Calculated properties

orthorhombic HPdRb in No. 63 | r2SCAN | electron density-of-states effective mass: 0.95 m_e | CB effective density of states at room temperature: 2.3e+19 cm⁻³ | ΔE to next CB: 2.24 eV | effective mass of a hole (m*h): 1.7 m_e | hole DOS effective mass: 14 m_e | valence band effective density of states Nv at room temperature: 1.3e+21 cm⁻³
trigonal AgIrMnO6 in No. 163 | r2SCAN | O 2p orbital occupancy per atom: 4.8 | centre of gravity of the occupied O 2p states with respect to the Fermi energy: -3.93 eV
monoclinic Ca2Na3O6Pu in No. 12 | r2SCAN | E_hull: 0.0 meV per atom | E_coh: 5.00 eV atom⁻¹ | density ρ: 4.95 g/cc | formation energy with SOC: -2.723 eV atom⁻¹
hexagonal Ag3Pd2Sc3 in No. 189 | r2SCAN | optical reflectivity R at 450 nm: 41 % | optical reflectivity R at 550 nm: 56 % | optical reflectivity R at 633 nm: 57 % | optical reflectivity R at 650 nm: 58 %